Calculated properties

With r2SCAN meta-GGA, we obtain for a substitutional Sb impurity at the P site (Sb_P) in zincblende boron monophosphide (uncharged) a separation between the antimony atom and each of its 4 nearest boron atoms of 2.17 Å and a spring constant along the Sb–B axis for each of the 4 nearest B atoms of 11.3 eV/Å².
With GGA-PBEsol, we obtain for Sb on As's site in cubic BAs (F-43m) (neutral) a separation between the antimony atom and each of its 4 nearest boron atoms of 2.20 Å and a spring constant along the Sb–B axis for each of the 4 nearest B atoms of 10.0 eV/Å².